Simulation summary

| Crystal | Symmetry | Method | Result |
|---|---|---|---|
| Rb4LaNp3O12 | Im-3m | r²SCAN shifted to the HSE06 gap | zero-frequency electronic refractive index 2.01; optical dielectric constant 4.06; refractive index n (λ = 589 nm) 2.08; Abbe number Vd 18; direct absorption onset at α = 1 μm⁻¹ 2.96 eV; calculated absorption onset energy minus bandgap 0.07 eV |
| K4PuO5 | P-1 | r²SCAN shifted to the HSE06 gap | zero-frequency electronic refractive index 1.88; optical dielectric constant 3.54; refractive index n (λ = 589 nm) 2.05; double refraction at long wavelengths 0.203; birefringence (λ = 589 nm) 0.520; direct absorption onset at α = 1 μm⁻¹ 2.37 eV |
| GdGaO3 | Pnma | r²SCAN shifted to the HSE06 gap | zero-frequency electronic refractive index 2.03; optical dielectric constant 4.13; refractive index n (λ = 589 nm) 2.06; double refraction at long wavelengths 0.027; birefringence (λ = 589 nm) 0.029; Abbe number Vd 46 |
| Cs4Ca3InCl12 | Im-3m | r²SCAN+rVV10 shifted to the HSE06 gap | zero-frequency electronic refractive index 1.79; optical dielectric constant 3.21; refractive index n (λ = 589 nm) 1.72; direct absorption onset at α = 1 μm⁻¹ 1.20 eV; calculated absorption onset energy minus bandgap 0.17 eV; direct absorption onset at α = 10 μm⁻¹ 1.20 eV |